We ran PBEsol+D3 on the (11-20) surface of In3AlN4 [R-3m] (4.8 Å film) (remark: doubtful) and found that its work function φ is 4.4 eV.
We ran r2SCAN+rVV10+SOC on the (101) surface of LuPb2 [I4/mmm] (3.6 Å film) and found that its work function φ is 4.2 eV.
We ran DFT-r2SCAN on a (110) film of AuBi (about 10 Å thick, with Ag for the outermost Au) and found that its work function φ is 4.4 eV.
We ran vdW-DF2 on a (101) film of Sr6Sb3O2 (about 15 Å thick (on the ordered crystal's own axes), with N for the outermost O) (remark: doubtful) and found that its work function φ is 2.9 eV.
We ran DFT-r2SCAN on a (110)-oriented surface of Ta<sub>3</sub>Ru<sub>4</sub>Al [P4/mmm] (8.6-Å-thick slab) and found that its work function φ is 4.6 eV.
When the (10-10) surface of Hf6AlAs2 [P-62m] (18.8 Å film) is calculated with DFT-r2SCAN, the work function φ is 3.7 eV.
We ran DFT-PBEsol on a (100)-oriented surface of MnFe<sub>2</sub>Co<sub>3</sub> [Cmmm] (8.3-Å-thick slab) and found that its work function φ is 4.1 eV.
We ran HISS on a slab model of the (100) surface of BaZnAl<sub>3</sub> (approx. thickness 13 Å, Ga instead of the outermost Zn) and found that its work function φ is 3.5 eV.
When a (110)-oriented surface of Ni<sub>2</sub>AgAl<sub>3</sub> [P4/mmm] (6.1-Å-thick slab) is calculated with DFT (LDA), the work function φ is 4.7 eV.
When a (001) film of Sc2N (about 7 Å thick) is calculated with DFT-r2SCAN, the work function φ is 2.9 eV.
We ran WC on a (11-20)-oriented surface of Sr<sub>2</sub>Ca<sub>4</sub>La [P3m1] (3.9-Å-thick slab) (remark: doubtful) and found that its work function φ is 1.4 eV.
When the (110) surface of CoTe2 [C2/m] (10.0 Å film) is calculated with MS-PBEl, the work function φ is 4.7 eV.
We ran DFT (LDA) on the (001) surface of CsTlTeSe2 [C2/m] (9.0 Å film) (remark: doubtful) and found that its work function φ is 3.8 eV.
We ran DFT-PBEsol on a (110)-oriented surface of V<sub>10</sub>Co [C2/m] (7.7-Å-thick slab) and found that its work function φ is 4.1 eV.
When a neutral Te vacancy in a sheet of ZrTeS4 (36-atom cell) is calculated with DFT-r2SCAN, the work function φ is 6.6 eV.
We ran DFT-PBEsol on a (100)-oriented surface of Y<sub>3</sub>Ge<sub>2</sub> [P4/mbm] (11.3-Å-thick slab) and found that its work function φ is 3.1 eV.
When a (001)-oriented surface of SrNiAl<sub>2</sub> [Cmcm] (10.7-Å-thick slab) is calculated with r2SCAN+rVV10, the work function φ is 3.9 eV.
When a (0001)-oriented surface of Ca<sub>2</sub>Pd<sub>6</sub>Sn [P-3m1] (6.0-Å-thick slab) is calculated with DFT-r2SCAN (remark: doubtful), the work function φ is 4.3 eV.
We ran DFT-HSE06 on a (100)-oriented surface of Ti<sub>2</sub>Nb<sub>5</sub>Mo [I4/mmm] (6.8-Å-thick slab) and found that its work function φ is 4.7 eV.
We ran HSEsol on a (110)-oriented surface of V<sub>4</sub>MoPt<sub>5</sub> [P4/mmm] (7.6-Å-thick slab) and found that its work function φ is 4.9 eV.
We ran TM on a (10-10)-oriented surface of In<sub>2</sub>PSb [P-3m1] (6.9-Å-thick slab) and found that its work function φ is 4.0 eV.
We ran DFT-r2SCAN on a slab model of the (010) surface of AuAg<sub>4</sub>Sn (slab thickness of about 9 Å, surface indexed in the ordered cell) and found that its work function φ is 4.3 eV.
When a (001)-oriented surface of Ti<sub>3</sub>MoC<sub>3</sub> [Cmcm] (4.3-Å-thick slab) is calculated with BEEF-vdW, the work function φ is 4.1 eV.
We ran DFT (LDA) on a (110)-oriented surface of ScNbRuRh [F-43m] (11.2-Å-thick slab) and found that its work function φ is 4.0 eV.